the germanium–silver neutral-atom pair in isolation (lowest state found, head-on (180° c.m. scattering), c.m. energies) was studied in scalar-relativistic r2SCAN (remark: not checked against measurements), where its minimum internuclear distance at a collision energy of 1000 eV equals 0.631 Å and its minimum internuclear distance at a collision energy of 3000 eV equals 0.4565 Å. Within r2SCAN+rVV10, vacancy-compensated Be-doped HfO₂ (monoclinic, P21/c) with 3.12% Be on cation sites and 1.56% vacancies on O sites (film constrained in plane to the (111) net of the polar phase, biaxially strained by 0%, own lowest-energy orientation, alloy modeled by one Hf₃₁BeO₆₃ SQS) (remark: the monoclinic phase is strongly distorted) is found to have a V per cation of 34.78 Å^3 and a mean of the two in-plane normal stresses (positive in tension) of 2.3 GPa. polar orthorhombic (Pca21) HfO₂ with La on 6.25% of the cation sites and compensating vacancies on 1.56% of the O sites ((001) thin film under -3% epitaxial strain, equal biaxial, one Hf₃₀La₂O₆₃ SQS supercell, single-domain, Cartesian 1 along the longest lattice vector of the polar cell, 3 along +P with fluorite as the zero of polarization) was studied in DFT-LDA (remark: not checked against measurements), where its e31 piezoelectric coefficient equals -0.62 C/m2, its e32 piezoelectric coefficient equals -1.54 C/m2, its e15 piezoelectric coefficient equals 0.10 C/m2 and its e24 piezoelectric coefficient equals 0.78 C/m2. Within r2SCAN-D4//ωB97X-D3(BJ), the gas-phase dissociative ionization e⁻ + NtBu → tBu⁺ + N + 2 e⁻ (parent molecule: tert-butylnitrene) (remark: not checked against measurements) is found to have a minimum energy thermochemically required for the reaction at 0 K of 9.73 eV. Measurements on AlN (wurtzite, P63mc) find a defect level above the valence band of 740 meV, or 0.74 eV (film, for Zn, acceptor, photoluminescence). Al-site Zn (ZnAl) in wurtzite AlN [P6₃mc, no. 186] (μ_tot(q = 0) = 1 μB, μ_tot(q = -1) = 0 μB) was studied in DD-r2SCAN, where its trap level Et − Ev (1−/0) equals 1.39 eV and its trap depth Ec − Et (1−/0) equals 5.26 eV. Within one-shot HSE06 on r2SCAN+rVV10 orbitals and geometries, a free-standing (-111) film of 5 cation layers cut from monoclinic (P21/c) Hf0.5Zr0.5O2 (Hf and Zr in alternate planes, with 2 × (O replaced by 2 F) on each face per 44 Å² cell) (remark: not checked against measurements) is found to have a surface formation energy (mean of both faces, relative to the crystal and free HF and H2O at 0 K) of -0.29 J/m², an E_rel w.r.t. bulk monoclinic P21/c, HF(g) and H₂O(g) at 0 K of -78.6 meV per cation, a ΔE per O → 2 F exchange vs. the bare slab (HF in, H₂O out, negative if favorable) of -1.878 eV and a change in ionization potential relative to the bare film (from the bulk VBM, averaged over both surfaces) of 1.50 eV. Within optB88-vdW//rev-vdW-DF2, the surface reaction Ti(NH₂)Cl₃(ads) → Ti(HCl)(NH)Cl₂(ads) on TiN(100) with N/Ti termination (remark: this method puts whole depositions too far uphill) is found to have a ΔE_rxn (species adsorbed separately) of 2.46 eV. The reaction [C2H3O2]* + Hf(NMe2)4 → NMe2* + [C2H3O2]Hf(NMe2)3* (Hf(NMe2)4 = tetrakis(dimethylamido)hafnium) at a full inhibitor layer of acetic acid (bound by AcOH + OH* → C2H3O2* + H2O; 5.7 per nm²) on wz-CoO(0001) with 5.7 bridging OH nm⁻², as a model of the native oxide on cobalt (in-plane cell area 1.40 nm²) was studied in r2SCAN+rVV10 (remark: not checked against measurements; an unconfirmed saddle), where its transition-state energy relative to the separated reactants equals 0.80 eV and its activation barrier from the adsorbed state equals 1.38 eV.